{"formula": "PbMnZnF6", "sg": "P312", "xc": "HSE06", "calculated band gap E_g [eV]": 4.47}
{"formula": "Hf3NbCN2", "sg": "Imm2", "case": "-0.5% uniaxial strain along [001]", "xc": "r2SCAN", "calculated band gap E_g [eV]": 0.00}
{"formula": "ordered Ta0.75Nb0.25Ru", "sg": "I4/mmm", "case": "+1.6% uniaxial strain along [110]", "xc": "HSE06", "calculated band gap E_g [eV]": 0.00}
{"formula": "Li2PbGeS3Se", "sg": "Cmc21", "case": "Cm order with 39% unlike pairs", "xc": "SCAN+rVV10", "calculated band gap E_g [eV]": 2.31}
{"formula": "Cu6V2S4TeSe3", "sg": "Cm", "case": "+0.5% biaxial strain in the (001) plane", "xc": "r2SCAN0", "calculated band gap E_g [eV]": 2.44}
{"formula": "Ag2CuS2", "sg": "P21/c", "xc": "PBEsol", "atomic volume [Å3/atom]": 17.3}
{"formula": "HfRuRhIn", "sg": "P-43m", "xc": "MACE-MPA-0 (machine-learned potential)", "atomic volume [Å3/atom]": 16.9}
{"formula": "NbRu2Ni", "sg": "P4/mmm", "case": "-3.6% biaxial strain in the (100) plane, other dimensions held", "xc": "PBEsol", "density of electronic states g(E) within roughly 0.2 eV on either side of the Fermi level [states/eV per atom]": 0.755, "average electron speed at the Fermi level [10⁵ m/s]": 4.630, "strain energy E_s [meV atom⁻¹]": 77.34, "mean biaxial stress (tension positive) [GPa]": -27.55}
{"formula": "ordered HgS0.25Se0.75", "sg": "P3m1", "xc": "HSE03", "calculated band gap E_g [eV]": 0.00}
{"formula": "Si2GeC3", "sg": "Cm", "case": "Cm order with 33% unlike pairs", "xc": "PET-OMat-S (machine-learned potential)", "formation energy per atom [eV per atom]": -0.04}
{"formula": "Nb6FeBi2", "sg": "P-62m", "case": "-3% biaxial strain in the (11-20) plane", "xc": "r2SCAN", "calculated band gap E_g [eV]": 0.00}
{"formula": "MgMo5Te8", "sg": "F-43m", "xc": "vdW-DF3-opt1", "Hill-averaged shear modulus G_H [GPa]": 18.35, "E_VRH [GPa]": 51.45, "C11 [GPa]": 112.4, "C12 [GPa]": 74.48, "C44 [GPa]": 17.96, "Poisson's ratio (Voigt–Reuss–Hill average)": 0.402}
{"formula": "Sn5CdTe6", "sg": "C2/m", "case": "+3% uniaxial strain along [010]", "xc": "r2SCAN", "lattice parameter along the a axis [Å]": 7.687, "b [Å]": 13.81, "cell length c [Å]": 7.690, "density ρ [g/cm^3]": 6.377, "⟨d_NN⟩ [Å]": 3.128, "minimum distance from Te to its nearest neighbors [Å]": 3.074}
{"formula": "cubic NaNbO3", "case": "at 2 GPa", "xc": "PBEsol", "lowest q = 0 optical phonon frequency ν_opt (minus sign if imaginary) [cm^-1]": -163.7}
{"formula": "ordered PbS0.2Te0.8", "sg": "R-3m", "xc": "HSE06", "calculated smallest valence-to-conduction band gap at the same k-point [eV]": 1.080, "directional harmonic mean hole mass ⟨1/m_h*⟩⁻¹ [m0]": 0.142}
{"formula": "Ba3ScTi2O9", "sg": "P-3m1", "xc": "TM", "density of electronic states g(E) within roughly 0.4 eV on either side of the Fermi level [states/eV per atom]": 0.557}
{"formula": "NiMo", "sg": "Pm-3m", "xc": "LDA", "atomic volume [Å3/atom]": 12.6}
{"formula": "Zr12AlGaO2", "sg": "R-3", "case": "+1% biaxial strain in the (0001) plane", "xc": "PBEsol", "atomic volume [Å3/atom]": 19.3}
{"formula": "PtCu", "sg": "Pmmn", "xc": "vdW-DF3-opt1", "density of electronic states g(E) within roughly 0.2 eV on either side of the Fermi level [states/eV per atom]": 0.534, "average electron speed at the Fermi level [10⁵ m/s]": 5.518}
{"formula": "In4Al3P4Bi3", "sg": "R3m", "xc": "OFR2", "remark": "doubtful: it includes the strain energy of another functional's geometry", "formation energy per atom [eV per atom]": -0.16}
{"formula": "TiNiSi2", "sg": "P4/mmm", "xc": "PET-OMat-S (machine-learned potential)", "Hill-averaged shear modulus G_H [GPa]": 51.44, "E_VRH [GPa]": 137.9, "Poisson's ratio (Voigt–Reuss–Hill average)": 0.341}
{"formula": "HfPt2Se4Te2", "sg": "Cm", "case": "+2% biaxial strain in the (001) plane, other dimensions held", "xc": "HSE06+D3(BJ)", "calculated smallest valence-to-conduction band gap at the same k-point [eV]": 0.940}
{"formula": "Hf6RhPb2", "sg": "P-62m", "case": "+2% uniaxial strain along [0001]", "xc": "r2SCAN", "atomic volume [Å3/atom]": 21.7}
{"formula": "Sn9C7", "sg": "P3m1", "xc": "HSE06", "remark": "doubtful: it includes the strain energy of another functional's geometry", "formation energy per atom [eV per atom]": 1.14}
{"formula": "NiTa2Se6", "sg": "C2/m", "case": "at 0.5 GPa", "xc": "rVV10", "density of electronic states g(E) within roughly 0.2 eV on either side of the Fermi level [states/eV per atom]": 0.200}
{"formula": "TlZnSbBr6", "sg": "P312", "xc": "vdW-DF3-opt2", "calculated smallest valence-to-conduction band gap at the same k-point [eV]": 2.629}
{"formula": "SrIr2Si2", "sg": "I4/mmm", "xc": "WC", "atomic volume [Å3/atom]": 17.6}
{"formula": "Sr4Pd8Bi3Sb", "sg": "Fmm2", "case": "+1.5% biaxial strain in the (010) plane", "xc": "PET-OMAD-S (machine-learned potential)", "atomic volume [Å3/atom]": 24.0}
{"formula": "CaPdO3", "sg": "P63/mmc", "xc": "HSE06", "electron band mass [m0]": 0.87}
{"formula": "CrMnSb2O8", "sg": "Cmmm", "xc": "HSE06", "calculated band gap E_g [eV]": 1.98}
{"formula": "AlB4P3As2", "sg": "R3m", "xc": "GFN1-xTB (tight binding)", "atomic volume [Å3/atom]": 14.1}
{"formula": "Zn2SbMn3O8", "sg": "R-3m", "xc": "rev-vdW-DF2", "remark": "not the ground state", "magnetic moment per atom [μ_B/atom]": 0.99}